Calculated properties

Crystal; Space group; System; Functional; Remark; Result
β-silicon nitride; No. 176; C–vacancy complex (C_N–V_N), 3-fold Si-coordinated N site (mean distance 1.74 Å) and 3-fold Si-coordinated N site (mean distance 1.74 Å), total magnetic moment 0 μB for q = -2 and 1 μB for q = -3; HISS; "the pair isn't bound at some charges; such barriers missed their lab check, and real ones can be far lower"; "electron capture barrier Eb (classical, CCD, initial charge state q = -2) 0.08 eV; nonradiative electron capture barrier in the Marcus approximation, charge state -2 before capture 0.08 eV"
beta-gallia; -; Cl–Li complex (Cl_O–Li_Ga), charge 0, spin 1/2, on the Ga site with 4 O at a mean 1.84 Å and the O site with 3 Ga at a mean 1.91 Å, about C1 symmetry, nucleus: O with 3 Ga at 1.86 to 2.02 Å, 2.45 Å from the atom with the most spin; r²SCAN on HSE06 geometries; in a test radical the isotropic part was over 25% off the all-electron value; "isotropic ¹⁷O HFCC -46.2 MHz; anisotropic ¹⁷O hyperfine coupling constant b (A∥ = a + 2b) -32.6 MHz"
Si(110):H with a single H on every topmost Si atom; -; "N atom (in F2HN, which has no bond to the surface; bonded to H and 2 F; donating an H bond to F) of reacted NF3 (split into F2HN (with H from the slab, with no bond to the surface) and F (on Si)), θ = 0.80 nm⁻²"; HSE06 ΔSCF on r²SCAN+rVV10 geometries; "not checked against measurements; other products may be lower; less sure, as electrons probably drifted into a level that the hole pulls down; a charge-transfer final state, so the main line may lie higher"; N 1s binding energy shift relative to N bonded to 3 F in gas-phase NF3 -5.82 eV
interstitial Si near the interface of SiO2 on Si3N4; -; 1.8 Å into the amorphous SiO2 from interface 1, bonded to 1 N + 2 O + 1 Si at charge +2, bonded to 2 O + 2 Si at charge 0, Fermi level at the VBM of amorphous Si3N4, against Si; HISS; "one site in one model; not checked against measurements"; formation energy (q = +1) 0.12 eV
rhombohedral perovskite lanthanum aluminum oxide; -; Ni at an interstitial site (Ni_i); G0W0 from r²SCAN + r²SCAN relaxation energies; "a lower state may be missing; less sure for a partly filled d or f shell; r2SCAN misplaces the host's 4f levels; the host's gap may be too narrow; not converged with the cell's size; not checked against measurements"; "(2+/+) double donor level above the valence band 2.62 eV; (+/0) donor level above the valence band 4.99 eV"
quartz (silicon dioxide); No. 154; Al–Sn complex (Al_Si–Sn_Si), total magnetic moment 2 μB for q = +1 and 1 μB for q = 0, metastable configuration at q = 0; r2SCAN; "one charge would lose its carrier to a band; depends on the cell's size; this method missed its lab check"; "(+/0) donor level above the valence band -0.20 eV; (+/0) donor level below the conduction band 6.81 eV"
reaction Co(acac)3* → Co(CH3C(O)CHC(CH2)O)(acac)2* + H* on Si-terminated CoSi2(111) precovered with 16.1 Si per nm²; -; 1.49 nm² cell, acac: acetylacetonate; rev-vdW-DF2; this method missed its lab check on clean surfaces' barriers; "activation energy (Ea) relative to the adsorbed reactant state 2.00 eV; apparent activation energy relative to the gas-phase reactant 0.33 eV"
gaseous Zr(OMe)4(PH3); -; name: tetramethoxo(phosphine)zirconium; ωB97X-D3(BJ); -; "Hirshfeld partial charge on zirconium 0.76 e; lowest charge on any coordinated methoxy group from Hirshfeld population analysis -0.24 e; maximum Hirshfeld charge among the OMe ligands -0.22 e; Hirshfeld (stockholder) charge on the phosphane ligand 0.17 e"
Ta4N5; No. 87; solute Ir atoms, chemical potentials bounded by the elemental phases or spontaneous vacancy formation, competing compounds not considered; PBEsol on r²SCAN geometries; not checked against measurements; "Q_int (equilibrium, Ta-rich, from the most stable site) 7.13 eV; Q_int (equilibrium, N-rich, from the most stable site) 6.07 eV"
hydrogen-terminated germanium (100) 2×1 surface with one hydrogen atom on every dimer atom; -; ordered monolayer of the alkene C9H10 (Ge-H* + R-CH=CH2 → Ge-CH2CH2R*, R = benzyl), 3.13 molecules/nm², 2 per cell; rev-vdW-DF2; not checked against measurements; "reaction energy per molecule relative to the uncoated surface and gas-phase molecules (negative = favorable) -1.71 eV; reaction energy per unit area relative to the uncoated surface and gas-phase molecules (negative = favorable) -5.3 eV/nm²"
amorphous gallium zinc oxide with an atomic Ga:Zn ratio of 1:2; -; "O atom (bonded to 2 Ga and 1 Zn; 2.89 Å from the defect) at interstitial H (charge +1; as a hydroxyl; nearest metals Zn at 2.5 Å, Zn at 2.5 Å, Zn at 2.5 Å, Zn at 2.8 Å and Zn at 2.8 Å)"; LAK on r²SCAN geometries; "such values missed their lab check; a learned potential made the glass"; NQCC C_Q for ¹⁷O 5.12 MHz
gaseous WH2F2; -; name: difluorodihydridotungsten; binary-encounter-Bethe (BEB) theory on G0W0 levels//ωB97X-D3(BJ); "not checked against measurements; a ground state's spin is unsure"; "peak electron-impact TICS 8.34 Å²; incident electron energy at maximum ionization cross section 88 eV"
gaseous InH2(OH); -; name: dihydrido(hydroxo)indium; binary-encounter-Bethe (BEB) theory on G0W0 levels//ωB97X-D3(BJ); not checked against measurements; "total electron ionization cross section at 12 eV 0.226 Å²; total electron ionization cross section at 15 eV 1.07 Å²; total electron ionization cross section at 20 eV 2.55 Å²; total electron ionization cross section at 30 eV 4.60 Å²; total electron ionization cross section at 50 eV 6.58 Å²; total electron ionization cross section at 70 eV 7.15 Å²"
TiN (titanium mononitride); No. 225; (221) surface plane, bulk-terminated steps on Ti-terminated (111) terraces, most stable edge termination in PBEsol at chemical potentials midway between the elemental limits, lowest-coordinated atom Ti (CN = 3), N excess of 0.67 per step period versus bulk plus terraces; r²SCAN+rVV10 on rescaled PBEsol geometries; "not checked against measurements; run without spin, though a magnetic state lies lower"; surface formation energy (chemical potentials midway between the pure elements' limits) 3.78 J/m^2
2H-MoTe2 (P63/mmc) with As on 6.25% of the Te sites (1.6×10²¹ cm⁻³); -; bulk layered crystal, periodic array of neutral dopants, at the undoped r2SCAN+rVV10 lattice, no spin-orbit coupling; HSE06 on r²SCAN+rVV10 geometries; "not checked against measurements; its carriers are neither clearly free nor bound"; "normalized valence-band group velocity (to the undoped band), corrected for dopant-superlattice folding, at the one-hole-per-dopant level 1.04; surviving spectral weight of the unfolded band (VB, at the energy for 1 hole/dopant) 63 %; As site projection of the valence band at the Fermi level of one hole per dopant 3.1 %; pristine-crystal projected weight of the VB on the substituted atom at the level one hole per dopant would reach 1.1 %"
transition state 1 of HF2⁻ cleaving the Si-C bond between Si(OH)3 and CH3 in an organosilicate low-k dielectric cluster model, in water; -; "no further explicit waters, etchant at 1 mol/L, associative path; at this point: Si-F forms"; B3LYP-D4/C-PCM; -; "Si–C_LG distance (LG: leaving group) 1.858 Å; modulus of the imaginary frequency ωi 164 cm-1; length of the forming Si–F bond 2.281 Å; angle of the bond being formed to the leaving-group bond 80 degrees"